Formula & System & Theory & Remark & avg. per-solute segregation energy (ref. ground-state site in bulk MoSi$_2$, negative = attractive) [eV] \\
\hline
O at the asymmetric 60° grain boundary (-9 3 4)/(-5 -1 20) in C11b MoSi2 & lowest arrangement found, 3.32 solute atoms per nm² & RPBE & not checked against measurements; the solute changed the boundary's structure; a lower structure may exist & -3.18 \\